Simulation summary

Calculations on tetragonal AgGaSeTe in P4mm, No. 99 with r²SCAN yield a formation energy from the elements of 0.1 eV per atom.

With PBE, we obtain for orthorhombic WVO4 in Cmmm, No. 65 (moments aligned ferromagnetically) a density of states within about 0.4 eV of the Fermi energy of 0.480 states/eV per atom, a degree of spin polarisation around EF of 50.02 % and a max. atomic spin moment ms of 1.674 μ_B.